Calculated properties

1. intermetallic RuNi8 [No. 139], (101) face, 12.7 Å film: hybrid DFT (HSE06) (remark: doubtful: the cells may be in different spin or electronic states, so their differences needn't come from the stated change) density of states within about 0.2 eV of the Fermi level 0.252 states/eV per atom, spin polarisation near the Fermi level -0.52 %